Computed values

At the GGA-PBEsol level, the band of the Si-O stretch of OH bonded to Si (mixed with the motion of the slab's own bonds; the lower in wavenumber of 2 such; 2 modes per cell) at the reacting site before the step O-H* + O-HfBr3* → (O)2HfBr2* + HBr (earlier: HfBr4 binds at O-H and loses Br as HBr) on a-SiO2 terminated by OH at an areal density of 4.1 nm⁻² (1.5 nm² per periodic cell) (remark: one small patch, and a learned potential made the glass) shows a mean length of the bonds involved in the stretch of 1.617 Å.